Simulation summary

F-43m BAs(110) on R-3m CuAlO2(01-12)
functional: r²SCAN+rVV10 with HSE06 band edges
valence offset (film less substrate): 1.11 eV
conduction offset (film less substrate): -0.63 eV

c-BN(001)/LaCu2 interface
functional: r²SCAN with HSE06 band edges
remark: this method failed its lab check
electron barrier: 2.85 eV
hole barrier: 2.93 eV

BeTe(100) [F-43m]/AlAs(100) [F-43m] heterointerface, coincidence cell 2
functional: HSE06
valence offset (film less substrate): 0.72 eV

CdS(10-10) [P6_3mc]/CaGa2As2(11-20) [R-3m] stack
functional: r²SCAN+rVV10
work of separation: 0.68 J/m²
shortest distance across: 2.37 Å
interface dipole: 0.77 eV